Simulation summary

* famatinite Cu3SbS4 in I-42m: r2SCAN meta-GGA magnetic moment 0.00 μB per atom
* CsCrF4 in P-62m: r²SCAN+U elastic shear modulus 22 GPa, elastic modulus (E) 54 GPa
* CaTi2O4 in Cmcm, (130) surface: DFT (PBEsol) surface energy per unit area 1.03 J m-2
* Tl3FeO6 in R-3, rhombohedral, transition: Curie: HSE06 fit to orders mean-field Curie temperature from HSE06 energy mapping 39 K, θCW (HSE06, fit to magnetic configurations) -68 K, magnon band width W_mag (HSE06 fit to spin configurations) 4 meV